Simulation summary

Crystal & Space group & Case & Method & Remark & Result \\
\hline
distorted, bare (100) slab of cubic TaN & - & surface Ta atom (bonded to 5 N, and to Cl and W of the adsorbate; 0.4 Å below the adsorbate-free surface's top heavy atom; one of 2 alike) beside intact adsorbed WCl5, surface coverage 0.65 nm⁻² & r²SCAN on r²SCAN+rVV10 geometries & the thin slab distorts; the surface is metastable, as it has a lower form & Bader charge on Ta in the ground state 1.92 e; Bader charge of Ta with the core hole (hole charge included) 1.43 e \\
titanium silicide (TiSi$_2$) & #70 & Ta$_{i}$ migration, c > b > a & DFT (r2SCAN) & - & QTAIM charge of Ta in the ground-state configuration 0.90 e; shortest Ta-Ti distance in the lowest-energy state 3.18 Å \\
molybdenum carbide (MoC) & #187 & vacancy-mediated migration of Ta, on the Mo sublattice, in a pair with one Mo vacancy & DFT (r2SCAN) & - & QTAIM charge of Ta in the ground-state configuration 1.89 e; magnetic moment of Ta in the lowest-energy state 0 Bohr magnetons; relaxation volume in the lowest-energy state 0.0 Å3; shortest Ta-C distance in the lowest-energy state 2.19 Å; shortest Ta-Mo distance in the lowest-energy state 2.82 Å \\
Ru & #194 & cleavage along a (0001) plane doped with Ta at Ru sites, 1 Ta per 4 primitive in-plane unit cells (planar density 3.95 × 10¹⁴ cm⁻²), electrically neutral cell, fracture plane between layers 2.13 Å apart, Ta inside the crystal before fracture & DFT (r2SCAN) & - & q$_{Bader}$(Ta) 1.40 e; closest Ta-Ru contact 2.704 Å; length increase ΔL perpendicular to the sheet 0.05 Å \\